Simulation summary

TaIr2Cu in I4/mmm, neutral Cu vacancy, 32-atom cell, from the pure elements
functional: GGA-PBEsol
formation energy E_f: 1.75 eV